Relaxed structures from a DFT study of Sb substituting for Si at the coincidence interface of tetragonal MoSi2(110) with two sheets of graphene

They can include metastable forms and reference structures, such as a clean host or a free molecule. Learned potentials proposed many of the starting structures, and made any amorphous part.

A periodic cell (C52Mo24SbSi47), relaxed in r2SCAN+rVV10 with the first 38 atoms held:
124
Lattice="9.0194 0 0 4.4882 7.8234 0 0.1431 -0.2157 21.3268" pbc="T T T"
C 0.229 -0.022 15.705
C 7.858 0.377 15.692
C 2.656 0.578 15.69
C 1.267 0.98 15.689
C 5.082 1.182 15.696
C 3.694 1.58 15.695
C 7.508 1.781 15.691
C 6.119 2.185 15.692
C 9.935 2.381 15.688
C 8.547 2.784 15.687
C 3.344 2.985 15.715
C 10.973 3.387 15.701
C 5.771 3.59 15.687
C 4.384 3.991 15.701
C 8.198 4.189 15.678
C 6.811 4.592 15.677
C 10.623 4.79 15.678
C 9.237 5.19 15.684
C 4.03 5.392 15.701
C 11.661 5.792 15.689
C 6.461 5.994 15.694
C 5.07 6.396 15.718
C 8.884 6.595 15.711
C 7.495 6.999 15.694
C 11.312 7.197 15.695
C 9.923 7.601 15.713
Si 2.821 0.325 19.046
Si 11.767 5.507 19.044
Si 7.336 0.313 19.058
Si 5.017 1.593 19.059
Si 9.534 1.587 19.059
Mo 2.789 2.919 19.106
Mo 7.305 2.905 19.115
Si 5.071 4.234 19.056
Si 9.578 4.234 19.067
Si 7.263 5.503 19.064
Mo 5.035 6.819 19.105
Mo 9.533 6.828 19.109
Si 2.656 0.52 2.221
Si 7.165 0.519 2.221
Si 4.894 1.816 2.218
Si 9.405 1.816 2.217
Mo 2.642 3.124 2.216
Mo 7.153 3.124 2.216
Si 4.901 4.432 2.22
Si 9.41 4.433 2.222
Si 7.14 5.729 2.222
Si 11.648 5.729 2.219
Mo 4.887 7.035 2.215
Mo 9.396 7.036 2.217
Mo 3.775 1.162 4.467
Mo 8.284 1.167 4.463
Si 1.523 2.475 4.468
Si 6.031 2.474 4.464
Si 3.76 3.771 4.469
Si 8.274 3.774 4.476
Mo 6.022 5.08 4.468
Mo 10.525 5.081 4.468
Si 3.765 6.385 4.465
Si 8.279 6.387 4.48
Si 6.008 7.683 4.475
Si 10.507 7.678 4.489
Si 7.18 0.526 6.714
Si 4.883 1.815 6.74
Si 9.402 1.814 6.738
Mo 2.638 3.12 6.684
Mo 7.153 3.12 6.695
Si 4.907 4.435 6.717
Si 11.643 5.715 6.747
Mo 4.884 7.035 6.696
Mo 9.4 7.035 6.736
Si 2.67 0.516 6.763
Si 9.418 4.442 6.768
Si 7.129 5.72 6.768
Mo 3.772 1.241 8.901
Mo 8.272 1.165 8.89
Si 3.772 3.772 8.916
Mo 10.601 5.028 8.916
Mo 5.977 5.056 8.895
Si 10.588 7.723 8.91
Si 1.555 2.49 8.968
Si 6.031 2.491 8.95
Si 8.24 3.672 8.963
Si 3.784 6.375 8.967
Si 5.904 7.708 8.956
Sb 8.312 6.397 9.517
C 0.279 -0.021 12.435
C 8.949 1.384 12.412
C 7.557 1.785 12.425
C 2.356 1.988 12.439
C 9.987 2.388 12.421
C 4.783 2.588 12.445
C 3.395 2.991 12.439
C 7.208 3.189 12.441
C 5.821 3.589 12.435
C 9.634 3.791 12.426
C 3.045 4.393 12.423
C 10.674 4.796 12.423
C 5.469 4.996 12.429
C 4.081 5.398 12.431
C 12.749 6.8 12.44
C 4.096 0.183 12.499
C 2.706 0.584 12.466
C 6.522 0.782 12.453
C 5.133 1.184 12.468
C 8.246 4.191 12.454
C 7.896 5.596 12.488
C 6.506 6 12.464
C 10.324 6.202 12.473
C 8.936 6.602 12.515
C 11.36 7.203 12.459
C 6.155 7.404 12.458
Mo 3.918 0.956 21.306
Mo 8.43 0.952 21.307
Si 1.677 2.267 21.27
Si 6.187 2.266 21.272
Si 3.898 3.555 21.27
Si 8.408 3.553 21.274
Mo 6.165 4.866 21.309
Mo 10.675 4.866 21.307
Si 3.921 6.178 21.269
Si 8.43 6.18 21.273
Si 6.142 7.464 21.269
Si 10.65 7.465 21.271

A periodic cell (C52Mo24SbSi47), relaxed in r2SCAN+rVV10 with the first 38 atoms held:
124
Lattice="9.0194 0 0 4.4882 7.8234 0 0.1431 -0.2157 21.3268" pbc="T T T"
C 0.229 -0.022 15.705
C 7.858 0.377 15.692
C 2.656 0.578 15.69
C 1.267 0.98 15.689
C 5.082 1.182 15.696
C 3.694 1.58 15.695
C 7.508 1.781 15.691
C 6.119 2.185 15.692
C 9.935 2.381 15.688
C 8.547 2.784 15.687
C 3.344 2.985 15.715
C 10.973 3.387 15.701
C 5.771 3.59 15.687
C 4.384 3.991 15.701
C 8.198 4.189 15.678
C 6.811 4.592 15.677
C 10.623 4.79 15.678
C 9.237 5.19 15.684
C 4.03 5.392 15.701
C 11.661 5.792 15.689
C 6.461 5.994 15.694
C 5.07 6.396 15.718
C 8.884 6.595 15.711
C 7.495 6.999 15.694
C 11.312 7.197 15.695
C 9.923 7.601 15.713
Si 2.821 0.325 19.046
Si 11.767 5.507 19.044
Si 7.336 0.313 19.058
Si 5.017 1.593 19.059
Si 9.534 1.587 19.059
Mo 2.789 2.919 19.106
Mo 7.305 2.905 19.115
Si 5.071 4.234 19.056
Si 9.578 4.234 19.067
Si 7.263 5.503 19.064
Mo 5.035 6.819 19.105
Mo 9.533 6.828 19.109
Si 2.659 0.521 2.219
Si 7.168 0.519 2.217
Si 4.897 1.817 2.221
Si 9.409 1.817 2.222
Mo 2.645 3.124 2.217
Mo 7.155 3.123 2.216
Si 4.901 4.43 2.221
Si 9.414 4.431 2.22
Si 7.14 5.727 2.221
Si 11.652 5.727 2.222
Mo 4.889 7.035 2.216
Mo 9.399 7.035 2.215
Mo 3.777 1.169 4.467
Mo 8.287 1.166 4.463
Si 1.534 2.477 4.489
Si 6.032 2.472 4.476
Si 3.762 3.768 4.48
Si 8.275 3.77 4.466
Mo 6.018 5.075 4.469
Mo 10.535 5.074 4.468
Si 3.767 6.382 4.476
Si 8.28 6.384 4.47
Si 6.009 7.682 4.465
Si 10.518 7.681 4.468
Si 2.669 0.511 6.742
Si 7.169 0.515 6.738
Si 9.391 1.803 6.713
Mo 2.639 3.115 6.735
Mo 7.154 3.118 6.697
Si 9.415 4.437 6.745
Si 7.13 5.717 6.719
Mo 4.886 7.032 6.697
Mo 9.402 7.03 6.682
Si 4.881 1.809 6.764
Si 4.907 4.431 6.77
Si 11.643 5.709 6.766
Mo 3.786 1.065 8.905
Mo 8.302 1.177 8.891
Si 10.472 2.436 8.907
Mo 6.043 5.093 8.899
Mo 10.462 5.118 8.908
Si 8.264 6.364 8.913
Si 6.13 2.436 8.953
Si 8.247 3.781 8.968
Si 12.807 6.484 8.968
Si 6.008 7.655 8.956
Si 10.494 7.658 8.961
Sb 3.726 3.732 9.534
C 0.267 -0.013 12.431
C 4.081 0.187 12.424
C 2.691 0.591 12.432
C 6.508 0.788 12.438
C 8.937 1.391 12.418
C 7.546 1.792 12.429
C 9.975 2.395 12.442
C 9.621 3.798 12.442
C 8.233 4.198 12.439
C 7.883 5.604 12.431
C 6.495 6.006 12.427
C 10.308 6.206 12.438
C 8.919 6.606 12.43
C 12.735 6.807 12.449
C 11.347 7.21 12.441
C 6.142 7.41 12.428
C 5.121 1.191 12.451
C 2.342 1.995 12.469
C 4.772 2.593 12.497
C 3.382 2.996 12.512
C 7.197 3.196 12.452
C 5.81 3.596 12.476
C 3.03 4.402 12.506
C 10.66 4.803 12.459
C 5.456 5.001 12.455
C 4.067 5.406 12.483
Mo 3.92 0.956 21.306
Mo 8.432 0.952 21.307
Si 1.679 2.267 21.271
Si 6.188 2.265 21.272
Si 3.899 3.554 21.271
Si 8.409 3.552 21.275
Mo 6.165 4.865 21.309
Mo 10.676 4.866 21.307
Si 3.922 6.178 21.268
Si 8.43 6.179 21.272
Si 6.143 7.464 21.27
Si 10.652 7.464 21.271

A periodic cell (C52Mo24SbSi47), relaxed in r2SCAN+rVV10 with the first 38 atoms held:
124
Lattice="9.0194 0 0 4.4882 7.8234 0 0.1431 -0.2157 21.3268" pbc="T T T"
C 0.229 -0.022 15.705
C 7.858 0.377 15.692
C 2.656 0.578 15.69
C 1.267 0.98 15.689
C 5.082 1.182 15.696
C 3.694 1.58 15.695
C 7.508 1.781 15.691
C 6.119 2.185 15.692
C 9.935 2.381 15.688
C 8.547 2.784 15.687
C 3.344 2.985 15.715
C 10.973 3.387 15.701
C 5.771 3.59 15.687
C 4.384 3.991 15.701
C 8.198 4.189 15.678
C 6.811 4.592 15.677
C 10.623 4.79 15.678
C 9.237 5.19 15.684
C 4.03 5.392 15.701
C 11.661 5.792 15.689
C 6.461 5.994 15.694
C 5.07 6.396 15.718
C 8.884 6.595 15.711
C 7.495 6.999 15.694
C 11.312 7.197 15.695
C 9.923 7.601 15.713
Si 2.821 0.325 19.046
Si 11.767 5.507 19.044
Si 7.336 0.313 19.058
Si 5.017 1.593 19.059
Si 9.534 1.587 19.059
Mo 2.789 2.919 19.106
Mo 7.305 2.905 19.115
Si 5.071 4.234 19.056
Si 9.578 4.234 19.067
Si 7.263 5.503 19.064
Mo 5.035 6.819 19.105
Mo 9.533 6.828 19.109
Si 2.666 0.526 2.214
Si 7.17 0.522 2.228
Si 4.904 1.823 2.22
Si 9.406 1.821 2.226
Mo 2.647 3.128 2.23
Mo 7.159 3.128 2.232
Si 4.904 4.434 2.228
Si 9.418 4.436 2.23
Si 7.144 5.728 2.227
Si 11.651 5.73 2.23
Mo 4.885 7.034 2.221
Mo 9.401 7.039 2.23
Si 5.975 7.666 4.403
Mo 3.798 1.18 4.461
Mo 8.293 1.17 4.495
Si 1.528 2.489 4.485
Si 6.04 2.479 4.484
Si 3.769 3.777 4.49
Si 8.277 3.775 4.485
Mo 6.025 5.086 4.496
Mo 10.534 5.081 4.491
Si 3.763 6.385 4.498
Si 8.292 6.384 4.486
Si 10.525 7.686 4.49
Mo 7.152 3.123 6.733
Mo 2.653 3.167 6.748
Mo 9.441 7.019 6.75
Sb 2.633 0.504 6.805
Si 7.182 0.512 6.788
Si 4.956 1.849 6.806
Si 9.324 1.874 6.79
Si 4.9 4.449 6.786
Si 9.434 4.444 6.789
Si 7.148 5.627 6.789
Si 11.647 5.726 6.79
Mo 4.844 7.013 6.754
Mo 6.016 5.079 8.947
Mo 3.848 1.192 9.015
Mo 8.288 1.183 8.952
Si 6.078 2.501 9.028
Si 3.751 3.778 9.027
Si 8.251 3.766 9.036
Mo 10.533 5.075 8.958
Si 8.323 6.397 9.049
Si 12.788 6.393 9.033
Si 10.526 7.664 9.033
Si 1.568 2.504 9.054
Si 5.905 7.627 9.196
C 0.139 -0.123 12.406
C 3.953 0.078 12.401
C 2.564 0.482 12.407
C 6.381 0.678 12.402
C 4.992 1.081 12.401
C 8.808 1.282 12.385
C 7.417 1.683 12.393
C 2.215 1.888 12.411
C 9.847 2.287 12.397
C 4.642 2.486 12.412
C 3.255 2.889 12.416
C 7.069 3.087 12.41
C 5.682 3.487 12.407
C 9.494 3.689 12.391
C 8.106 4.089 12.402
C 2.905 4.292 12.398
C 10.534 4.693 12.376
C 5.33 4.892 12.388
C 3.941 5.295 12.4
C 7.757 5.495 12.4
C 6.369 5.897 12.392
C 10.181 6.098 12.387
C 8.792 6.497 12.402
C 12.609 6.698 12.404
C 11.22 7.101 12.402
C 6.015 7.302 12.405
Mo 3.921 0.958 21.312
Mo 8.433 0.954 21.316
Si 1.68 2.27 21.272
Si 6.191 2.268 21.272
Si 3.9 3.556 21.272
Si 8.41 3.554 21.275
Mo 6.166 4.867 21.317
Mo 10.676 4.867 21.314
Si 3.921 6.178 21.264
Si 8.433 6.181 21.274
Si 6.143 7.465 21.269
Si 10.652 7.465 21.273

A periodic cell (C52Mo24SbSi47), relaxed in r2SCAN+rVV10 with the first 38 atoms held:
124
Lattice="9.0194 0 0 4.4882 7.8234 0 0.1431 -0.2157 21.3268" pbc="T T T"
C 0.229 -0.022 15.705
C 7.858 0.377 15.692
C 2.656 0.578 15.69
C 1.267 0.98 15.689
C 5.082 1.182 15.696
C 3.694 1.58 15.695
C 7.508 1.781 15.691
C 6.119 2.185 15.692
C 9.935 2.381 15.688
C 8.547 2.784 15.687
C 3.344 2.985 15.715
C 10.973 3.387 15.701
C 5.771 3.59 15.687
C 4.384 3.991 15.701
C 8.198 4.189 15.678
C 6.811 4.592 15.677
C 10.623 4.79 15.678
C 9.237 5.19 15.684
C 4.03 5.392 15.701
C 11.661 5.792 15.689
C 6.461 5.994 15.694
C 5.07 6.396 15.718
C 8.884 6.595 15.711
C 7.495 6.999 15.694
C 11.312 7.197 15.695
C 9.923 7.601 15.713
Si 2.821 0.325 19.046
Si 11.767 5.507 19.044
Si 7.336 0.313 19.058
Si 5.017 1.593 19.059
Si 9.534 1.587 19.059
Mo 2.789 2.919 19.106
Mo 7.305 2.905 19.115
Si 5.071 4.234 19.056
Si 9.578 4.234 19.067
Si 7.263 5.503 19.064
Mo 5.035 6.819 19.105
Mo 9.533 6.828 19.109
Si 2.66 0.524 2.22
Si 7.169 0.523 2.222
Si 4.899 1.821 2.221
Si 9.407 1.819 2.219
Mo 2.646 3.127 2.216
Mo 7.156 3.127 2.218
Si 4.904 4.434 2.222
Si 9.412 4.434 2.223
Si 7.142 5.73 2.22
Si 11.652 5.731 2.218
Mo 4.89 7.038 2.216
Mo 9.4 7.039 2.215
Mo 3.782 1.173 4.468
Mo 8.286 1.174 4.468
Si 1.526 2.478 4.465
Si 6.039 2.48 4.481
Si 3.77 3.776 4.476
Si 8.268 3.771 4.49
Mo 6.024 5.078 4.469
Mo 10.533 5.082 4.464
Si 3.771 6.391 4.468
Si 8.28 6.389 4.466
Si 6.009 7.687 4.469
Si 10.522 7.69 4.477
Si 2.67 0.527 6.717
Si 9.407 1.811 6.744
Mo 2.648 3.13 6.696
Mo 7.161 3.13 6.74
Si 9.43 4.444 6.718
Si 7.132 5.733 6.744
Si 11.653 5.731 6.74
Mo 4.888 7.039 6.684
Mo 9.404 7.036 6.696
Si 7.18 0.537 6.766
Si 4.892 1.814 6.768
Si 4.919 4.437 6.764
Mo 3.749 1.142 8.891
Mo 8.366 1.134 8.909
Si 8.35 3.818 8.92
Mo 10.525 5.075 8.894
Mo 6.015 5.171 8.908
Si 6.024 7.696 8.916
Si 1.554 2.472 8.96
Si 3.672 3.806 8.957
Si 3.8 6.416 8.973
Si 8.281 6.407 8.954
Si 10.5 7.588 8.957
Sb 6.071 2.501 9.517
C 0.234 -0.061 12.431
C 4.05 0.139 12.446
C 2.66 0.543 12.429
C 8.903 1.343 12.436
C 2.311 1.948 12.438
C 9.943 2.348 12.431
C 9.59 3.75 12.429
C 2.999 4.353 12.441
C 10.629 4.753 12.414
C 4.035 5.357 12.445
C 7.852 5.556 12.434
C 6.463 5.958 12.425
C 10.276 6.159 12.427
C 8.888 6.559 12.437
C 12.703 6.759 12.438
C 11.314 7.161 12.449
C 6.111 7.363 12.422
C 6.476 0.74 12.484
C 5.087 1.142 12.488
C 7.514 1.744 12.484
C 4.736 2.548 12.506
C 3.35 2.95 12.467
C 7.165 3.149 12.505
C 5.776 3.551 12.509
C 8.202 4.15 12.454
C 5.424 4.954 12.453
Mo 3.921 0.958 21.306
Mo 8.432 0.954 21.308
Si 1.679 2.269 21.271
Si 6.189 2.267 21.273
Si 3.9 3.556 21.271
Si 8.409 3.554 21.275
Mo 6.166 4.867 21.309
Mo 10.676 4.868 21.307
Si 3.922 6.18 21.268
Si 8.431 6.182 21.273
Si 6.144 7.466 21.268
Si 10.652 7.466 21.271

A slab (C52Mo24SbSi47), relaxed in r2SCAN+rVV10 with the first 38 atoms held:
124
Lattice="9.0194 0 0 4.4882 7.8234 0 0 0 30.99" pbc="T T F"
C 7.858 0.377 9.85
C 2.656 0.578 9.848
C 1.267 0.98 9.848
C 7.508 1.781 9.849
C 9.935 2.381 9.847
C 8.547 2.784 9.845
C 5.771 3.59 9.845
C 8.198 4.189 9.836
C 6.811 4.592 9.836
C 10.623 4.79 9.837
C 9.237 5.19 9.842
C 11.661 5.792 9.847
C 5.082 1.182 9.855
C 3.694 1.58 9.854
C 6.119 2.185 9.851
C 3.344 2.985 9.873
C 1.954 3.387 9.86
C 4.384 3.991 9.859
C 4.03 5.392 9.86
C 6.461 5.994 9.852
C 5.07 6.396 9.876
C 8.884 6.595 9.87
C 7.495 6.999 9.852
C 11.312 7.197 9.853
C 9.923 7.601 9.871
C 4.717 7.801 9.863
Si 2.821 0.325 13.205
Si 7.336 0.313 13.216
Si 5.017 1.593 13.217
Si 9.534 1.587 13.218
Si 5.071 4.234 13.215
Si 9.578 4.234 13.225
Si 7.263 5.503 13.223
Si 11.767 5.507 13.202
Mo 2.789 2.919 13.265
Mo 7.305 2.905 13.273
Mo 5.035 6.819 13.263
Mo 9.533 6.828 13.267
C 4.008 0.109 6.484
C 2.62 0.51 6.484
C 6.435 0.71 6.484
C 5.047 1.112 6.484
C 8.862 1.312 6.484
C 7.474 1.714 6.484
C 2.269 1.914 6.484
C 9.9 2.316 6.483
C 4.696 2.516 6.484
C 3.308 2.917 6.485
C 7.122 3.118 6.483
C 5.734 3.519 6.484
C 9.549 3.719 6.483
C 8.161 4.121 6.483
C 2.956 4.321 6.484
C 10.587 4.723 6.484
C 5.383 4.923 6.484
C 3.995 5.325 6.485
C 7.81 5.525 6.483
C 6.421 5.926 6.484
C 10.236 6.127 6.484
C 8.848 6.528 6.484
C 12.663 6.728 6.485
C 11.275 7.13 6.485
C 6.07 7.33 6.484
C 4.682 7.732 6.485
Si 1.678 2.269 15.438
Si 6.189 2.268 15.438
Si 3.899 3.556 15.437
Si 8.409 3.555 15.44
Si 3.922 6.18 15.435
Si 8.431 6.182 15.44
Si 6.144 7.466 15.434
Si 10.652 7.466 15.437
Mo 3.92 0.958 15.467
Mo 8.432 0.954 15.469
Mo 6.165 4.867 15.47
Mo 10.676 4.868 15.469
Si 2.8 0.307 17.72
Si 7.312 0.307 17.721
Si 5.041 1.605 17.718
Si 9.549 1.602 17.72
Mo 2.788 2.912 17.71
Mo 7.298 2.911 17.708
Si 5.046 4.219 17.721
Si 9.557 4.22 17.723
Si 7.283 5.516 17.721
Si 11.795 5.516 17.718
Mo 5.033 6.823 17.706
Mo 9.542 6.823 17.709
Mo 3.923 0.957 19.96
Mo 8.425 0.961 19.96
Si 1.669 2.265 19.975
Si 6.179 2.264 19.978
Si 3.912 3.562 19.984
Si 8.416 3.559 19.983
Mo 6.167 4.86 19.961
Mo 10.681 4.871 19.971
Si 3.916 6.176 19.97
Si 8.425 6.174 19.976
Si 6.145 7.468 19.995
Si 10.665 7.474 19.984
Si 2.809 0.312 22.233
Mo 2.791 2.907 22.207
Mo 7.295 2.91 22.206
Mo 5.062 6.84 22.17
Mo 9.539 6.828 22.207
Si 7.34 0.29 22.283
Si 5.034 1.601 22.251
Si 9.534 1.602 22.258
Si 9.572 4.229 22.252
Si 5.045 4.252 22.283
Si 7.275 5.503 22.258
Si 11.804 5.521 22.285
Mo 3.891 0.939 24.404
Mo 8.414 0.988 24.434
Si 8.417 3.56 24.449
Mo 6.185 4.837 24.434
Mo 10.684 4.873 24.423
Si 6.096 7.439 24.422
Si 1.677 2.277 24.461
Si 6.171 2.259 24.473
Si 3.88 3.521 24.482
Si 8.439 6.176 24.461
Si 10.614 7.467 24.482
Sb 3.972 6.209 25.823

A slab (C52Mo24SbSi47), relaxed in r2SCAN+rVV10 with the first 38 atoms held:
124
Lattice="9.0194 0 0 4.4882 7.8234 0 0 0 30.99" pbc="T T F"
C 7.858 0.377 9.85
C 2.656 0.578 9.848
C 1.267 0.98 9.848
C 7.508 1.781 9.849
C 9.935 2.381 9.847
C 8.547 2.784 9.845
C 5.771 3.59 9.845
C 8.198 4.189 9.836
C 6.811 4.592 9.836
C 10.623 4.79 9.837
C 9.237 5.19 9.842
C 11.661 5.792 9.847
C 5.082 1.182 9.855
C 3.694 1.58 9.854
C 6.119 2.185 9.851
C 3.344 2.985 9.873
C 1.954 3.387 9.86
C 4.384 3.991 9.859
C 4.03 5.392 9.86
C 6.461 5.994 9.852
C 5.07 6.396 9.876
C 8.884 6.595 9.87
C 7.495 6.999 9.852
C 11.312 7.197 9.853
C 9.923 7.601 9.871
C 4.717 7.801 9.863
Si 2.821 0.325 13.205
Si 7.336 0.313 13.216
Si 5.017 1.593 13.217
Si 9.534 1.587 13.218
Si 5.071 4.234 13.215
Si 9.578 4.234 13.225
Si 7.263 5.503 13.223
Si 11.767 5.507 13.202
Mo 2.789 2.919 13.265
Mo 7.305 2.905 13.273
Mo 5.035 6.819 13.263
Mo 9.533 6.828 13.267
Sb 3.877 6.076 4.02
C 4.065 5.334 6.355
C 12.725 6.769 6.356
C 4.073 0.136 6.525
C 2.686 0.535 6.527
C 6.495 0.738 6.499
C 5.107 1.142 6.511
C 8.934 1.34 6.501
C 7.542 1.737 6.498
C 2.333 1.938 6.518
C 9.969 2.341 6.517
C 4.76 2.542 6.497
C 3.368 2.939 6.501
C 7.195 3.137 6.51
C 5.806 3.541 6.498
C 9.617 3.744 6.526
C 8.229 4.143 6.524
C 3.006 4.332 6.468
C 10.649 4.743 6.516
C 5.471 4.94 6.467
C 7.876 5.547 6.535
C 6.496 5.945 6.518
C 10.294 6.156 6.519
C 8.914 6.556 6.536
C 11.318 7.163 6.468
C 6.141 7.359 6.517
C 4.765 7.77 6.468
Si 1.678 2.269 15.439
Si 6.189 2.268 15.438
Si 3.899 3.556 15.437
Si 8.409 3.555 15.441
Si 3.922 6.18 15.435
Si 8.431 6.182 15.44
Si 6.143 7.466 15.434
Si 10.652 7.466 15.437
Mo 3.92 0.958 15.468
Mo 8.432 0.954 15.469
Mo 6.165 4.867 15.471
Mo 10.676 4.868 15.469
Si 2.8 0.307 17.719
Si 7.312 0.307 17.721
Si 5.041 1.605 17.718
Si 9.549 1.603 17.721
Mo 2.787 2.913 17.71
Mo 7.299 2.912 17.708
Si 5.046 4.22 17.722
Si 9.557 4.22 17.723
Si 7.283 5.515 17.722
Si 11.795 5.516 17.72
Mo 5.032 6.823 17.706
Mo 9.542 6.822 17.709
Mo 3.925 0.958 19.952
Mo 8.425 0.962 19.961
Si 1.668 2.263 19.975
Si 6.182 2.265 19.978
Si 3.912 3.564 19.986
Si 8.417 3.56 19.984
Mo 6.168 4.859 19.962
Mo 10.68 4.87 19.973
Si 3.914 6.176 19.974
Si 8.422 6.174 19.975
Si 6.144 7.467 19.993
Si 10.667 7.474 19.986
Si 2.801 0.307 22.226
Si 5.043 1.606 22.233
Mo 2.788 2.904 22.2
Mo 7.3 2.913 22.214
Mo 5.058 6.838 22.168
Mo 9.536 6.827 22.2
Si 7.334 0.281 22.288
Si 9.537 1.597 22.262
Si 9.575 4.231 22.265
Si 5.034 4.252 22.288
Si 7.272 5.507 22.262
Si 11.807 5.523 22.299
Mo 3.902 0.945 24.359
Mo 8.408 0.964 24.434
Mo 6.161 4.844 24.434
Mo 10.689 4.876 24.424
Si 6.135 7.462 24.427
Si 6.147 2.245 24.464
Si 1.696 2.254 24.462
Si 3.9 3.508 24.497
Si 8.411 3.557 24.451
Si 8.428 6.203 24.462
Si 10.612 7.491 24.497

A slab (C52Mo24Si48), relaxed in r2SCAN+rVV10 with the first 38 atoms held:
124
Lattice="9.0194 0 0 4.4882 7.8234 0 0 0 30.99" pbc="T T F"
C 7.858 0.377 9.85
C 2.656 0.578 9.848
C 1.267 0.98 9.848
C 7.508 1.781 9.849
C 9.935 2.381 9.847
C 8.547 2.784 9.845
C 5.771 3.59 9.845
C 8.198 4.189 9.836
C 6.811 4.592 9.836
C 10.623 4.79 9.837
C 9.237 5.19 9.842
C 11.661 5.792 9.847
C 5.082 1.182 9.855
C 3.694 1.58 9.854
C 6.119 2.185 9.851
C 3.344 2.985 9.873
C 1.954 3.387 9.86
C 4.384 3.991 9.859
C 4.03 5.392 9.86
C 6.461 5.994 9.852
C 5.07 6.396 9.876
C 8.884 6.595 9.87
C 7.495 6.999 9.852
C 11.312 7.197 9.853
C 9.923 7.601 9.871
C 4.717 7.801 9.863
Si 2.821 0.325 13.205
Si 7.336 0.313 13.216
Si 5.017 1.593 13.217
Si 9.534 1.587 13.218
Si 5.071 4.234 13.215
Si 9.578 4.234 13.225
Si 7.263 5.503 13.223
Si 11.767 5.507 13.202
Mo 2.789 2.919 13.265
Mo 7.305 2.905 13.273
Mo 5.035 6.819 13.263
Mo 9.533 6.828 13.267
C 0.275 0.007 6.485
C 4.09 0.207 6.484
C 2.702 0.609 6.484
C 6.517 0.809 6.484
C 5.129 1.211 6.484
C 8.944 1.411 6.484
C 7.555 1.812 6.484
C 2.351 2.013 6.484
C 9.982 2.414 6.484
C 4.778 2.615 6.484
C 3.389 3.016 6.485
C 7.204 3.216 6.483
C 5.816 3.618 6.484
C 9.631 3.818 6.483
C 8.242 4.22 6.483
C 3.038 4.42 6.484
C 10.669 4.821 6.484
C 5.465 5.022 6.484
C 4.076 5.423 6.485
C 7.891 5.623 6.484
C 6.503 6.025 6.484
C 10.318 6.225 6.484
C 8.93 6.627 6.484
C 12.745 6.827 6.485
C 11.356 7.229 6.485
C 6.152 7.429 6.484
Si 1.679 2.269 15.435
Si 6.189 2.268 15.436
Si 3.899 3.556 15.434
Si 8.409 3.554 15.438
Si 3.923 6.18 15.432
Si 8.432 6.182 15.436
Si 6.144 7.466 15.433
Si 10.652 7.466 15.434
Mo 3.92 0.958 15.471
Mo 8.432 0.954 15.472
Mo 6.166 4.867 15.473
Mo 10.676 4.868 15.472
Si 2.803 0.308 17.717
Si 7.313 0.308 17.717
Si 5.041 1.605 17.717
Si 9.551 1.604 17.717
Mo 2.789 2.912 17.714
Mo 7.299 2.912 17.713
Si 5.047 4.22 17.718
Si 9.557 4.22 17.717
Si 7.285 5.516 17.718
Si 11.795 5.516 17.717
Mo 5.034 6.823 17.713
Mo 9.543 6.824 17.713
Mo 3.922 0.956 19.97
Mo 8.432 0.956 19.97
Si 1.671 2.264 19.976
Si 6.181 2.264 19.976
Si 3.908 3.56 19.976
Si 8.418 3.56 19.976
Mo 6.167 4.868 19.97
Mo 10.676 4.868 19.97
Si 3.915 6.176 19.976
Si 8.425 6.176 19.976
Si 6.152 7.471 19.975
Si 10.662 7.471 19.976
Mo 2.79 2.912 22.215
Mo 7.299 2.912 22.215
Mo 5.034 6.824 22.214
Mo 9.543 6.824 22.215
Si 2.813 0.314 22.255
Si 7.323 0.314 22.255
Si 5.032 1.599 22.255
Si 9.541 1.599 22.255
Si 5.057 4.225 22.255
Si 9.567 4.225 22.255
Si 7.276 5.51 22.255
Si 11.786 5.51 22.255
Mo 3.923 0.956 24.409
Mo 8.432 0.956 24.409
Mo 6.166 4.868 24.409
Mo 10.676 4.868 24.409
Si 1.691 2.276 24.489
Si 6.201 2.276 24.488
Si 3.888 3.548 24.489
Si 8.398 3.548 24.489
Si 3.935 6.187 24.487
Si 8.445 6.187 24.489
Si 6.132 7.46 24.489
Si 10.642 7.46 24.489
